{"formula": "SrPd3Sb5", "sg": "P6/mmm, No. 191", "case": "ISPIN = 1", "xc": "r²SCAN", "formation energy [eV per atom]": -0.4}
{"formula": "(BF3)(SeOF2)(CF4)2", "sg": "P1", "xc": "r2SCAN+D4", "volume [Å³ per atom]": 14}
{"formula": "In3AsTe3", "sg": "Cm, No. 8", "xc": "HSE06", "calculated least direct gap [eV]": 0.45}
{"formula": "K3Tc4O12", "sg": "P23, No. 195", "xc": "r2SCAN+rVV10", "formation energy [eV per atom]": -1.7}
{"formula": "SrPt2As2", "sg": "P21/c", "case": "temperature: 600, bands: hse06, carriers: electrons, doping: 19", "xc": "strained cells' stresses (r2SCAN)", "longitudinal modulus, as AMSET was given it [GPa]": 134}
{"formula": "Y2W3O12", "sg": "P-1, No. 2", "case": "gap: HSE06, wavelength: 420, thickness: 500", "xc": "r²SCAN", "calculated Kane energy of the transition across the least direct gap [eV]": 0.03}
{"formula": "SrMgCd2O4", "sg": "Pmn21, No. 31", "xc": "r²SCAN", "bulk modulus [GPa]": 94}
{"formula": "Zn3Al(Br3)(OH)8", "sg": "P-1", "xc": "r2SCAN+rVV10", "net magnetic moment [μB per atom]": 0.0}
{"formula": "(101) NdCrB4 surface", "sg": "Pbam, No. 55", "xc": "r²SCAN", "work function [eV]": 3.7}
{"formula": "ordered MoTe1.5Se0.5", "sg": "P63/mmc, No. 194", "case": "temperature: 900, bands: hse06, carriers: electrons, doping: 19", "xc": "strained cells' stresses (r2SCAN+rVV10)", "longitudinal modulus, as AMSET was given it [GPa]": 80}
{"formula": "Ni4In7SnO16", "sg": "P2/m", "xc": "r2SCANh", "remark": "the magnetic order is undecided", "net magnetic moment [μB per atom]": 0.0}
{"formula": "YScTe2Se2", "sg": "P21/c", "case": "temperature: 300", "xc": "r²SCAN", "share of the heat-carrying phonons' scattering that is by four-phonon collisions at 300 K by the Boltzmann equation in r2SCAN [%]": 12.7, "free path beyond which half of the heat is carried at 300 K by the Boltzmann equation in r2SCAN [nm]": 2.3}
{"formula": "Cu2S", "sg": "P6122, No. 178", "xc": "HSE06", "calculated band gap [eV]": 1.2, "observed": "Cu2S (chalcocite, orthorhombic): band gap = 1.2 eV (direct)"}
{"formula": "Gd2CuTiO6", "sg": "Pmc21, No. 26", "xc": "r2SCAN+U", "volume [Å³ per atom]": 13}
{"formula": "Li2CaSe2", "sg": "P-3m1, No. 164", "xc": "r2SCAN+rVV10", "net magnetic moment [μB per atom]": 0.0}
{"formula": "SnGeO3", "sg": "R-3, No. 148", "xc": "HSE06+D3", "calculated least direct gap [eV]": 3.86, "density [g/cm³]": 5.60, "energy above competing phases [meV/atom]": 20}
{"formula": "AcN", "sg": "R3m, No. 160", "xc": "optB86b-vdW", "calculated band gap [eV]": 0.6}
{"formula": "Ti2Nb3Ir4AuGe5", "sg": "I-4m2", "case": "temperature: 300", "xc": "Boltzmann equation in PET-MAD, on a structure that the potential relaxed and DFT didn't", "mean lattice thermal conductivity at 300 K by the Boltzmann equation in a learned potential [W/(m K)]": 13.77, "lattice thermal conductivity in its best direction at 300 K by the Boltzmann equation in a learned potential [W/(m K)]": 15.79, "lattice thermal conductivity in its worst direction at 300 K by the Boltzmann equation in a learned potential [W/(m K)]": 9.74, "ratio of the best direction's lattice thermal conductivity to the worst's at 300 K by the Boltzmann equation in a learned potential": 1.62, "mean lattice thermal conductivity with one isotope of each element at 300 K by the Boltzmann equation in a learned potential [W/(m K)]": 14.24, "mean width of the phonons, as a share of their frequency, at 300 K by the Boltzmann equation in a learned potential [%]": 0.35}
{"formula": "NaAlBiSb3", "sg": "Pnma, No. 62", "xc": "r2SCAN+rVV10", "bulk modulus [GPa]": 26}
{"formula": "CsFe2GeAs", "sg": "I4mm, No. 107", "xc": "r²SCAN", "calculated band gap [eV]": 0.0}
{"formula": "(01-12) LuHf7NiRh4Ir3Bi8 surface", "sg": "R3m, No. 160", "case": "ISPIN = 1", "xc": "r2SCAN+rVV10", "remark": "may be polar", "surface energy [J/m²]": 1.8}
{"formula": "Cu3In", "sg": "P63/mmc, No. 194", "xc": "r2SCAN+rVV10, from the Fermi surface", "mean plasma frequency [eV]": 8.12}
{"formula": "IrSbS3", "sg": "Pnma, No. 62", "case": "temperature: 600, bands: hse06, carriers: electrons, doping: 19", "xc": "strained cells' levels (r2SCAN, without spin-orbit coupling)", "electrons' deformation potential [eV]": 3.2}
{"formula": "NaRhS2", "sg": "R-3m, No. 166", "xc": "DD-r2SCANH with spin-orbit coupling", "calculated band gap [eV]": 1.9}
{"formula": "YSnGe", "sg": "Cmcm, No. 63", "xc": "rev-vdW-DF2", "density [g/cm³]": 6.59, "energy above competing phases [meV/atom]": -13, "states at Fermi level [per eV per atom]": 0.43}
{"formula": "SmAuBi2", "sg": "P4/nmm, No. 129", "xc": "PBEsol", "density [g/cm³]": 12.36, "states at Fermi level [per eV per atom]": 0.34}
{"formula": "Sn2IrO6", "sg": "P42/mnm", "case": "temperature: 300, mass of: Sn, mass: 72.6", "xc": "Boltzmann equation in r2SCAN, with Sn's mass set to 72.6", "remark": "without scattering by spins", "lattice thermal conductivity along b at 300 K by the Boltzmann equation in r2SCAN, with one element's mass changed [W/(m K)]": 29.13, "lattice thermal conductivity along c at 300 K by the Boltzmann equation in r2SCAN, with one element's mass changed [W/(m K)]": 40.70}
{"formula": "DyTaN2S", "sg": "P3m1, No. 156", "xc": "r²SCAN", "density [g/cm³]": 9.04, "energy above competing phases [meV/atom]": 114}
{"formula": "La4BiO4I", "sg": "C2/m, No. 12", "xc": "r²SCAN", "net magnetic moment [μB per atom]": 0.0}
{"formula": "wurtzite GaN", "sg": "P63mc", "xc": "HSE06, on the structure from r2SCAN, of the electrons alone, at long wavelengths", "birefringence in HSE06": 0.033, "refractive index in HSE06": 2.264, "observed": "refractive index = 2.3 (wurtzite, 300 K)"}
{"formula": "FeTi2NbO8", "sg": "C2/m, No. 12", "xc": "r2SCAN+U", "shear modulus [GPa]": 109, "Young's modulus [GPa]": 280}
{"formula": "Nb3InN", "sg": "Cmcm, No. 63", "xc": "r²SCAN", "shear modulus [GPa]": 48, "Young's modulus [GPa]": 132}